{"formula": "fluorinated (1̄11) facet of m-ZrO₂ carrying 18.0 F per square nanometre", "case": "ligand transfer F* + SOCl2 → Cl* + SOFCl, which hands Cl to a top Zr atom (originally bonded to 5 F and 3 O), 1.33 nm² slab cell", "xc": "r²SCAN+rVV10", "remark": "the saddle covers only part of the step; the saddle may be that of another motion; the starting site has a lower form; the surface is metastable, as it has a lower form", "Cl-Zr distance at the transition state (a bond that the reaction forms) [Å]": 4.29, "S-F distance at the transition state (a bond that the reaction forms) [Å]": 2.46, "S-Cl distance at the transition state (a bond that the reaction breaks) [Å]": 3.06, "lower bound on the transition state's imaginary frequency [cm-1]": 57}
{"formula": "H_i point defect near the interface of a-Al₂O₃ on a-SiO₂", "case": "0.7 Å inside a-SiO₂ from interface 1, coordinated by 1 O (q = +1) or 2 Al (q = -1)", "xc": "HSE06", "remark": "one site in one model; a metastable level; its depth differs with its charge; this method missed its lab check; includes rebonding", "vertical level above valence band of amorphous Al2O3 (charge 0 to -1) [eV]": 5.20, "relaxation energy after the vertical transition (charge 0 to -1) [eV]": 3.16, "mass-weighted displacement ΔQ between the charge states (0/-1) [amu^½ Å]": 11.8}
{"formula": "amorphous indium gallium zinc oxide with an atomic ratio of In:Ga:Zn = 5:1:6", "case": "O atom (bonded to 3 In and 1 Zn; 3.48 Å from the defect) at interstitial H (charge -1; as a hydroxyl; nearest metals Zn at 2.6 Å, In at 2.7 Å, Ga at 2.8 Å, In at 2.9 Å and In at 2.9 Å)", "xc": "HSE06 on r²SCAN geometries", "remark": "such values missed their lab check; a learned potential made the glass; it may ionize in a larger cell; metals trap two of the electrons, and in HSE06 such forms are almost never as stable as charge +1; the sign means little, as η is near 1", "quadrupole coupling C_Q of ¹⁷O [MHz]": 2.00}
{"formula": "SiFN(CH₃)₂* → N(CH₃)₂* + SiF* on the Ni/Si-terminated NiSi(010) surface (b < a < c)", "xc": "r²SCAN+rVV10//rev-vdW-DF2", "remark": "not checked against measurements", "reaction energy (each species adsorbed separately) [eV]": 0.21}
{"formula": "Mo-doped MgZnO₂ (Pmc2₁), 12.5% Mo_Mg, 2.6×10²¹ cm⁻³", "case": "ordered alloy, periodic array of neutral dopants, at the undoped r2SCAN lattice, site symmetry 1, no spin-orbit coupling", "xc": "TASK on r²SCAN geometries", "remark": "not checked against measurements; the host is distorted throughout the cell; another form is close in energy, and other methods may prefer it", "magnetic moment per dopant [μB]": 2, "magnetic moment on Mo [μB]": 1.79, "magnetic moment on Mo's neighbors [μB]": 0.07}
{"formula": "Al_Cd-doped wurtzite CdSe (P63mc, 2.78% of Cd sites, 4.9×10²⁰ cm⁻³)", "case": "periodically repeated neutral impurity, at the pure host's r2SCAN+rVV10 lattice constants, SOC not included", "xc": "r²SCAN", "remark": "the same calculation in HSE06 missed its lab check", "optical effective mass along c (undoped host with as many electrons in rigid bands) [m_e]": 0.311, "optical effective mass perpendicular to c (undoped host with as many electrons in rigid bands) [m_e]": 0.345}
{"formula": "Ta_1 on W(211)", "xc": "r²SCAN+rVV10", "remark": "this method missed its lab check on barriers; the program warned about an electronic state; the slab's magnetism may be an artefact", "hopping diffusion barrier in the easiest direction [eV]": 0.716, "hopping diffusion barrier in the second easiest direction [eV]": 3.241, "barrier for exchange with a surface atom [eV]": 2.080}
{"formula": "zinc-blende gallium phosphide", "sg": "F4̄3m", "case": "point defect Ru_{Ga}, charge -1, spin 1, about C3v symmetry, nucleus: Ru with 4 P at 2.27 to 2.32 Å, part of the defect and with the most spin", "xc": "r²SCAN on HSE06 geometries", "remark": "transition-metal guests' couplings missed their lab check; the ground state is unsure; the orbital term is left out, and may be large", "isotropic ¹⁰¹Ru hyperfine coupling a [MHz]": 40.8, "axial ¹⁰¹Ru hyperfine coupling b (A∥ = a + 2b) [MHz]": 15.5}